At the rev-vdW-DF2 level, the band of the rock of CH3 bonded to Si (mixed with the antisymmetric Si-C stretch of CH3 bonded to Si; the 3rd highest in wavenumber of 3 such; 2 modes per cell) at the reacting site after the step SiMe3(NMe2) → SiMe3* + NMe2* on bare (010) facet of β-phase Ga2O3 (1.4 nm² supercell) (remark: not checked against measurements; the product may have lower forms) shows a per-cell infrared absorption intensity for light polarized normal to the surface of 2.4 km/mol.
According to harmonic transition-state theory on optB88-vdW//rev-vdW-DF2, the reaction Ru(C2H5)Cp(CO)2* → Ru(C2H5)(CO)2* + (Cp)* on Ru(10-15) precovered with 8.9 NH per nm² (1.69 nm² surface supercell) (remark: the same calculation in rev-vdW-DF2 missed its lab check on clean surfaces' barriers; the barrier may be too high, as the path starts above the reactants' lowest state; only an estimate, as no saddle converged; may be too fast, as any rise to the separated fragments isn't counted) has a log10 k_fwd (s⁻¹) at 200 °C of -9.5, a log10 k_fwd (s⁻¹) at 300 °C of -5.1, a log10 k_fwd (s⁻¹) at 400 °C of -2.0 and a log10 of the reactive sticking probability at 300 °C, assuming no blocking by the layer of -11.7.
According to B3LYP-D4/C-PCM with no outer waters, aqueous [Fe(C2H7NO)(OH)(H2O)2]⁺ (distorted trigonal bipyramidal, quintet, ligand bound by 1 alcohol OH and 1 amine N, protonated at coordinated alcohol O; ligand, in any protonation state: ethanolamine) has a highest vibrational wavenumber in the harmonic approximation of 3833 cm^-1.
According to RPBE//rev-vdW-DF2, the reaction Zr(CH3O)* → Zr* + CH3O* on Si-terminated ZrSi2(021) (axes c < a < b) (remark: this method puts whole depositions too far uphill) has a ΔE of reaction with adsorbates at infinite separation of 0.79 eV.
At the ωB97M-V//ωB97X-D3(BJ) level, the reactant complex of the gas-phase protolysis Al(CH3)(NH2)2 + NH3 → Al(NH2)3 + CH4 (singlet) (remark: not checked against measurements) shows a 298 K enthalpy referenced to the isolated reactants of -76.6 kJ mol⁻¹.
At the rev-vdW-DF2 level, the band of the antisymmetric La-F stretch of F bonded to three La (mixed with the antisymmetric La-F stretch of F bonded to four La; La-F stretch of F bonded to three La; 4 modes per cell) on fluorinated hexagonal La2O3(0001), with 15.0 F per nm² (1.2 nm² supercell) (remark: one of several forms of this termination) shows a ⟨d⟩ of the stretching bonds of 2.424 Å.
According to ωB97M-V//PBE0-D3(BJ), the gas-phase reaction [InMeCl2]2 → 2 InMeCl2 has a Gibbs free energy change of the reaction at 500 K and 1 bar of 36 kJ mol⁻¹ and a Gibbs free energy change of the reaction at 700 K and 1 bar of -3 kJ mol⁻¹.
At the rev-vdW-DF2 level, an ordered monolayer of the thiol C6H5F9S (R-SH → RS* + ½ H2, R = 1H,1H,2H,2H-perfluorohexyl) on bare Pt(111) (3 molecules per nm², 1 per cell) (remark: this kind of calculation missed its lab check; such tilts were far too large) shows a θ_tilt of the chains (vs surface normal) of 53 degrees.
According to r²SCAN+rVV10, a free-standing (0001) film of 6 cation layers cut from wurtzite (P63mc) ZnO (2×2 cell, with 1 × (OH⁻ added on the positive face and H⁺ added on the negative face) per 36 Å² cell) (remark: not checked against measurements) has a mean d(M–O_4c) at the P⁺ surface of 1.98 Å, an avg. Bader charge of O (CN = 4, +P surface) of -1.26 e, a mean bond length ⟨d⟩ between OH and its 3 cation neighbours on the face with positive bound charge of 2.18 Å and a mean net charge from Bader analysis of OH with 3 cation neighbours on the polarisation's positive face of -0.71 e.
According to DFT-HSE06, the indium–fluorine complex (In_{Hf}–F_{O}) in monoclinic hafnia (3-coordinate O site, mean O–Hf bond length 2.08 Å, spin-only moments 1 μB (charge +1) and 0 μB (charge 0)) (remark: the host also self-traps holes; from an extrapolated curve; such barriers missed their lab check, and real ones can be far lower) has a classical activation energy for hole capture at charge 0, from the CC diagram of 0.13 eV and a ΔEb for h⁺ capture (Marcus), initial charge state 0 of 0.14 eV.
At the DFT-HSE06 level, Li on Ga's site next to Mn on Ga's site in wurtzite GaN in P63mc (charge -2, spin 2, about Cs symmetry, nucleus: Mn with 4 N at 1.85 to 2.04 Å, part of the defect and with the most spin) (remark: transition-metal guests' couplings missed their lab check; the orbital term is left out, and may be large) shows a ⁵⁵Mn Fermi contact parameter of -111 MHz and a dipolar part T of the ⁵⁵Mn hyperfine interaction (A∥ = a_iso + 2T) of -20.7 MHz.
According to r²SCAN with HSE06 band edges, niobium incorporated on the boron sublattice (Nb_{B}) in zinc-blende boron phosphide has a highest stable defect charge state of 2 e and a lowest stable net charge of 0.00 e.
At the transition-state theory with Eckart tunneling on ωB97M-V//ωB97X-D3(BJ) level, the gas-phase reaction of Rh(CH2CHCH2)(CO)2 with SiH4 giving the oxidative-addition product RhH(CH2CHCH2)(SiH3)(CO)2 (remark: this method missed its lab check on rates; a lower saddle may exist; part of the path wasn't followed, so the barrier may be higher; may be far slower at low pressure) shows a common logarithm of the high-pressure limiting rate coefficient in cm³ molecule⁻¹ s⁻¹ at 100 °C of -15.2, a common logarithm of the high-pressure limiting rate coefficient in cm³ molecule⁻¹ s⁻¹ at 200 °C of -14.8, a common logarithm of the high-pressure limiting rate coefficient in cm³ molecule⁻¹ s⁻¹ at 300 °C of -14.6 and a common logarithm of the high-pressure limiting rate coefficient in cm³ molecule⁻¹ s⁻¹ at 400 °C of -14.3.
At the r²SCAN+rVV10 level, H/Co(0001) with 19.0 H atoms nm⁻² adsorbed on the originally clean surface (surface unit cell of 0.63 nm²) shows a pre-modification mean Bader charge of surface Co that becomes bonded to 3 added H of -0.02 e, an average Bader charge on surface Co atoms with 3 added H, after surface modification of 0.28 e, a dbb(Co–Co), mean over intact back bonds, before modification, surface Co bonded to 3 added H of 2.442 Å and a mean d(Co–Co) of intact back bonds, post-modification, surface Co with 3 added H of 2.467 Å.
According to HISS + transition-state theory with a kT/h prefactor, unsaturated three-coordinated C with three C back-bonds close to the interface of SiO2 on diamond(111) (0.7 Å into the diamond from interface 1, total charge +1, reaction: C-H + H on an anion → bare C + H2) (remark: one path at one site in one model; not checked against measurements) has an order of magnitude, log10(k/s⁻¹), of the forward rate with zero-point vibrational energy correction at 125 °C of -29.5, an order of magnitude, log10(k/s⁻¹), of the forward rate with zero-point vibrational energy correction at 400 °C of -11.9, a log10 kr (s⁻¹, ZPE-corrected, T = 125 °C) of 8.9 and a log10 kr (s⁻¹, ZPE-corrected, T = 400 °C) of 10.8.
At the LAK ΔSCF on r²SCAN geometries level, a hydroxyl's O at interstitial H (charge -1; with two electrons trapped on metals) in amorphous gallium zinc oxide with an atomic Ga:Zn ratio of 1:1 (remark: a learned potential made the glass; some sites may ionize in a larger cell; most sites include a lasting rearrangement of the glass) shows an intersite spread in the chemical shift of the O 1s photoelectron binding energy (1σ, 33 sites) of 0.44 eV.